La$_{2}$Au$_{3}$Sn (space group Pmm2) by DFT (r2SCAN) → reflectivity (450 nm) 43 %, reflectivity (550 nm) 47 %, reflectivity (633 nm) 49 %, reflectivity (650 nm) 49 %
Ba$_{4}$YSn$_{3}$O$_{12}$ (space group Im-3m) by DFT (r2SCAN) → reflectivity (450 nm) 11 %, reflectivity (550 nm) 9 %, reflectivity (633 nm) 8 %, reflectivity (650 nm) 8 %